Simulation summary

With LAK ΔSCF on r2SCAN geometries, we obtain for a Ga atom (neighbours O at 1.80, 1.82, 1.86 and 2.00 Å; nearest metal Ga at 3.02 Å; 2.46 Å from the defect) at interstitial H (charge +1; as a hydroxyl; nearest metals Ga at 2.5 Å, Ga at 2.6 Å, In at 2.9 Å, In at 3.3 Å and Zn at 3.5 Å) in a-In–Ga–Zn–O with cation ratio In:Ga:Zn = 1:3:2 (remark: not checked against measurements; a learned potential made the glass; without the cell's charged background, about 0.2 eV higher per unit of positive charge) a Ga 2p core-level shift (CLS) from the mean Ga binding energy in the pristine film of 0.59 eV.
Calculations on Si(NH2)3–N(CH3)SiH3 + H2O (aqueous Si–N cleavage assisted by H3PO4, SiCN cluster model) (3 additional explicit H₂O, etchant at 1 mol L⁻¹, associative reaction path) with r2SCAN-D4/SMD//B3LYP-D4 (remark: this method missed its lab check; probably overstates the barrier, as another protonated group would leave first; rough, as its top isn't a saddle; B3LYP-D4 and ωB97M-V disagree, so the saddle may be misplaced; ωB97M-V's Si-N barriers are far below those from measured etch rates) yield a free energy of activation ΔG_act (25 °C, max. rise from reactants or any prior minimum) of 70.4 kJ/mol and a decadic logarithm of the Eyring–Polanyi rate per bond in s⁻¹ at 25 °C with etchant at 1 mol dm⁻³ of 0.5.
Calculations on CH3CH2OH* → CH3CH2O* + H* on Cp-precovered Ru(0001) (1.9 Cp/nm²) (1.59 nm² of surface per periodic cell) with harmonic transition-state theory on RPBE//rev-vdW-DF2 (remark: the reactant is unbound in this method, so this means little) yield a base-10 logarithm of the forward reaction rate constant in s⁻¹ at 200 °C of 9.1, a base-10 logarithm of the forward reaction rate constant in s⁻¹ at 300 °C of 9.8 and a base-10 logarithm of the forward reaction rate constant in s⁻¹ at 400 °C of 10.3.
Calculations on an O atom (bonded to 1 In, 1 Ga and 1 Zn; 3.46 Å from the defect) at interstitial H (charge -1; as H on metal; nearest metals In at 1.8 Å, In at 2.0 Å, Zn at 3.0 Å, Zn at 3.0 Å and Zn at 3.2 Å) in a-In–Ga–Zn–O with cation ratio In:Ga:Zn = 1:1:4 with r2SCAN (remark: not checked against measurements; a learned potential made the glass; usually not the lowest form at this charge; includes a lasting rearrangement of the glass; without the cell's charged background, about 0.2 eV higher per unit of positive charge; with the core hole its sign may differ) yield an initial-state contribution to the O 1s binding energy shift from the average over O atoms in the defect-free film of 0.09 eV and an O 1s binding energy shift in the initial-state approximation, relative to the same atom without the defect of 0.05 eV.